Computed values

Task: estimate the r2SCAN with HSE06 band edges result for La on the Ba site in AlSr2BaO4F in I4/mcm (remark: further charges may be stable).
Answer: no. of unpaired e⁻ (charge +1) 0.00 and no. of unpaired e⁻ (charge 0) 1

Q: What does r2SCAN with HSE06 band edges give for Ge on Al's site in Al2Ge2O7 in C2/c?
A: The no. of unpaired e⁻ (charge +1) is 0.00, the no. of unpaired e⁻ (charge 0) is 1 and the no. of unpaired e⁻ (charge -1) is 0.00.

Task: estimate the r2SCAN with HSE06 band edges result for an In-on-Sb antisite in indium antimonate in P21/c (remark: further charges may be stable).
Answer: no. of unpaired e⁻ (charge 0) 0.00, no. of unpaired e⁻ (charge -1) 1 and no. of unpaired e⁻ (charge -2) 0.00

Task: estimate the r2SCAN+rVV10 with HSE06 band edges result for N on the Te site in indium monotelluride in R-3m.
Answer: no. of unpaired e⁻ (charge 0) 1 and no. of unpaired e⁻ (charge -1) 0.00

Task: estimate the r2SCAN with HSE06 band edges result for Sr vacancy in Sr(OH)2 in Pnma (remark: further charges may be stable).
Answer: no. of unpaired e⁻ (charge +3) 1, no. of unpaired e⁻ (charge +2) 2, no. of unpaired e⁻ (charge +1) 1, no. of unpaired e⁻ (charge -1) 1 and no. of unpaired e⁻ (charge -2) 0.00

Q: What does r2SCAN with HSE06 band edges give for a Mg vacancy defect in magnesium germanium nitride in Cm (on the 2a site, fractional coordinates 0.25, 0, 0.75) (remark: further charges may be stable)?
A: The no. of unpaired e⁻ (charge +2) is 0.00, the no. of unpaired e⁻ (charge 0) is 2, the no. of unpaired e⁻ (charge -1) is 1 and the no. of unpaired e⁻ (charge -2) is 0.00.

Task: estimate the r2SCAN with HSE06 band edges result for Sb on the Te site in magnesium orthotellurate in R-3 (on the 3a site, fractional coordinates 0, 0, 0) (remark: further charges may be stable).
Answer: no. of unpaired e⁻ (charge 0) 1 and no. of unpaired e⁻ (charge -1) 0.00

Q: What does r2SCAN with HSE06 band edges give for F on the O site in aluminium vanadate in P-1 (Wyckoff site 2i, x = 0.25, y = 0.8, z = 0.53) (remark: further charges may be stable)?
A: The no. of unpaired e⁻ (charge +1) is 0.00 and the no. of unpaired e⁻ (charge 0) is 1.

Task: estimate the r2SCAN with HSE06 band edges result for a Cu-on-Ga antisite in GaHg2CuS4 in I-4 (remark: further charges may be stable).
Answer: no. of unpaired e⁻ (charge 0) 2 and no. of unpaired e⁻ (charge -1) 1

Task: estimate the r2SCAN with HSE06 band edges result for a Ge vacancy defect in Cd2GeSiP4 in I-4.
Answer: no. of unpaired e⁻ (charge -4) 0.00

Q: What does r2SCAN with HSE06 band edges give for Cl on the O site in TiGe2O6 in C2/c (site (0.13, 0.48, 0.94), multiplicity 8, Wyckoff letter f) (remark: further charges may be stable)?
A: The no. of unpaired e⁻ (charge +1) is 0.00, the no. of unpaired e⁻ (charge 0) is 1 and the no. of unpaired e⁻ (charge -1) is 0.00.

Task: estimate the r2SCAN with HSE06 band edges result for In on the Zn site in ZnRb2H4 in Pnma.
Answer: no. of unpaired e⁻ (charge +1) 0.00, no. of unpaired e⁻ (charge 0) 1 and no. of unpaired e⁻ (charge -1) 0.00

Task: estimate the r2SCAN with HSE06 band edges result for Si on V's site in NaVO2F2 in P21.
Answer: no. of unpaired e⁻ (charge +2) 1, no. of unpaired e⁻ (charge +1) 0.00, no. of unpaired e⁻ (charge 0) 1 and no. of unpaired e⁻ (charge -1) 0.00

Q: What does r2SCAN with HSE06 band edges give for a Cd-on-S antisite in BeCdS2 in Pna21 (on the 4a site, fractional coordinates 0.05, 0.6, 0.66) (remark: further charges may be stable)?
A: The no. of unpaired e⁻ (charge +2) is 0.00, the no. of unpaired e⁻ (charge +1) is 1, the no. of unpaired e⁻ (charge 0) is 0.00 and the no. of unpaired e⁻ (charge -1) is 1.

Task: estimate the r2SCAN with HSE06 band edges result for S on the P site in Al2Ca5P6 in Pbam (4h position, fractional coordinates 0.16, 0.1, 0.5).
Answer: no. of unpaired e⁻ (charge +1) 0.00, no. of unpaired e⁻ (charge 0) 1 and no. of unpaired e⁻ (charge -1) 0.00

Q: What does r2SCAN with HSE06 band edges give for Ti on the Al site in α-aluminum oxide?
A: The no. of unpaired e⁻ (charge +1) is 0.00, the no. of unpaired e⁻ (charge 0) is 1 and the no. of unpaired e⁻ (charge -1) is 2.